Formula, Symmetry, Case, Method, Remark, E_surf [J/m^2]
(110)-oriented Ag2BeGeSe4 surface, "I-4, #82", -, DFT (r2SCAN), -, 0.55
NbCuGa, Amm2, (113) surface, DFT (r2SCAN), -, 2.09
CoGeTe, Pbca, "(011) surface, no spin", DFT (r2SCAN), -, 1.06
(110)-oriented PrCuGe2 surface, "Cmcm, #63", -, DFT (r2SCAN), -, 1.07
(12-1)-oriented La7YSc8O24 surface, "Cm, #8", -, DFT (r2SCAN), -, 1.28
HfZr3, P63/mmc, (0001) surface, DFT (r2SCAN), -, 1.82
(001)-oriented K2MnO4 surface, "Pnma, #62", -, DFT (r2SCAN), -, 0.27
TbMo2Al4, I4/mmm, (112) surface, DFT (r2SCAN), -, 1.90
beta-Ti3Au, Pm-3n, (321) surface, DFT (r2SCAN), -, 2.17
(130)-oriented Ti4MoTe4 surface, "I4/m, #87", -, DFT (r2SCAN), -, 0.34
(101)-oriented Ta4VGe3 surface, "I4/mcm, #140", -, DFT (r2SCAN), -, 1.98
(001)-oriented AgInAl4Se8 surface, "C2, #5", -, DFT (r2SCAN), -, 0.50
(101)-oriented ordered Hf0.5Ti2.5C2 surface, "C2/m, #12", -, DFT (r2SCAN), -, 2.20
(001)-oriented CuMg2V2O8 surface, "P2_1/c, #14", -, r2SCAN+U+rVV10, -, 1.15
(110)-oriented γ-Co2SiO4 surface, -, -, DFT (r2SCAN), -, 1.33
(321)-oriented Tl2ZnGeTe4 surface, "I-42m, #121", -, r2SCAN+rVV10, -, 0.38
(111)-oriented Ta4Ni2C surface, "Fd-3m, #227", treated as non-magnetic, DFT (r2SCAN), -, 2.88
(100)-oriented CuIn3Al8Sb12 surface, "P1, #1", -, r2SCAN+rVV10, -, 0.71
(100)-oriented Ni5O4(AsO4)2 surface, "C2/m, #12", -, DFT (r2SCAN), -, 0.93
(130)-oriented Zr3CAs surface, "Cmcm, #63", -, DFT (r2SCAN), -, 1.64
Pd6S, P-31c, (11-21) surface, DFT (r2SCAN), -, 1.32
(31-2)-oriented Bi11MnF36 surface, "C2, #5", -, DFT (r2SCAN), perhaps lowered by a distortion, 0.45
(11-2)-oriented Ca5Ti2N6 surface, "C2/c, #15", -, DFT (r2SCAN), -, 1.09
GdPdBi, F-43m, (110) surface, DFT (r2SCAN), -, 1.10
(10-10)-oriented GdNi4B surface, "P6/mmm, #191", -, DFT (r2SCAN), -, 2.10
(001)-oriented AgCd2AlS4 surface, "I-42m, #121", -, DFT (r2SCAN), -, 0.58
MgIn2O4, Imma, (121) surface, DFT (r2SCAN), -, 1.46
(21-30)-oriented La2Pd6P3 surface, "P-62m, #189", -, DFT-PBEsol, -, 1.25
(301)-oriented Pt8Al surface, "I4/mmm, #139", -, DFT (r2SCAN), -, 1.70
(011)-oriented KHS2O7 surface, "P2_1/c, #14", -, DFT (r2SCAN), -, 0.14
(331)-oriented Zr2Ga3 surface, "Fdd2, #43", -, DFT (r2SCAN), -, 1.72
(4-3-11)-oriented Lu3Pt4 surface, "R-3, #148", -, r2SCAN+rVV10, -, 1.68